Simulation summary

Compound & Symmetry & Case & Functional & Result \\
\hline
Ba3Sr3Te2Se4 & C2, No. 5 & - & HSE & calculated Eg 2.63 eV \\
SnTiO3 & P2_1/m, No. 11 & (010) biaxial strain, ε = -1.2% & r2SCAN+rVV10 & strain energy per atom 1.080 meV per atom; avg. in-plane stress (+ = tension) -1.063 GPa \\